First-principles data

[r²SCAN] ordered Mg₀.₅Zn₀.₅WO₄ (P2), +2% (001) biaxial strain: electron effective mass = 1.60 electron masses
[PBE] InGaAlN₃ (Cm), +1.2% (010) biaxial strain: electron effective mass = 0.14 electron masses
[mBJ] GeSi₂O₆ (C2), +0.5% (001) biaxial strain: electron effective mass = 0.64 electron masses
[SCAN] ZnLu2O4 (I4/mmm): electron effective mass = 0.35 electron masses
[PBEsol] La₂GeSiO₇ (Cm): electron effective mass = 0.53 electron masses
[PBEsol] Mg₂GeO₂S₂ (Cm), -1.2% (001) biaxial strain: electron effective mass = 0.30 electron masses
[PBE] SrPbTi2O6 (P4/mmm) (remark: doubtful): electron effective mass = 0.65 electron masses
[r²SCAN] ordered BaHf₀.₅Zr₀.₅O₃ (P4/mmm): electron effective mass = 0.51 electron masses
[rSCAN] ordered W₀.₅Mo₀.₅SeTe (P-6m2), +1.5% biaxial strain in (0001), no Poisson relaxation (remark: doubtful: the gap is so narrow that the bands may be inverted): electron effective mass = 0.63 electron masses
[BLYP] BaHfSi₃O₉ (P-6c2): electron effective mass = 0.62 electron masses
[r²SCAN] ordered PbZr₀.₅Ti₀.₅O₃ (Fm-3m) (remark: doubtful): electron effective mass = 0.78 electron masses
[r²SCAN] TiSi₂O₆ (C222), fixed SnSi₂O₆ cell: electron effective mass = 3.18 electron masses